Calculated properties

Ba2Si3Ge (Imm2), (010) face, 7.1 Å thick by DFT (PBEsol) => mean distance to the nearest neighbour 2.667 Å, distance between the film's outermost nuclei 4.609 Å, shortest distance between two atoms 2.339 Å
zinc-blende GaSb (F-43m), (110) surface, 17.3 Å film by DFT (PBEsol) => mean distance to the nearest neighbour 2.639 Å, distance between the film's outermost nuclei 15.68 Å, shortest distance between two atoms 2.622 Å
zincblende CdS, (110) face, 10.3 Å thick by DFT (PBEsol) => mean distance to the nearest neighbour 2.484 Å, distance between the film's outermost nuclei 8.572 Å, shortest distance between two atoms 2.450 Å
WC-type NbN, (11-20) face, 4.4 Å thick by DFT (PBE) => mean distance to the nearest neighbour 2.112 Å, distance between the film's outermost nuclei 2.776 Å, shortest distance between two atoms 2.066 Å
CdGeN2 (R3m), (11-20) surface, 8.4 Å film by DFT (PBE) => mean distance to the nearest neighbour 1.927 Å, distance between the film's outermost nuclei 7.589 Å, shortest distance between two atoms 1.761 Å
B3BiAsSb (P3m1), (11-20) surface, 7.3 Å film by DFT (PBEsol) => mean distance to the nearest neighbour 2.145 Å, distance between the film's outermost nuclei 6.352 Å, shortest distance between two atoms 2.022 Å
B1 ZrN, (110) face, 4.9 Å thick by DFT (PBE) => mean distance to the nearest neighbour 2.229 Å, distance between the film's outermost nuclei 3.102 Å, shortest distance between two atoms 2.211 Å
TaAg (P4/nmm), (001) face, 6.0 Å thick by DFT (r2SCAN) => mean distance to the nearest neighbour 2.829 Å, distance between the film's outermost nuclei 4.477 Å, shortest distance between two atoms 2.822 Å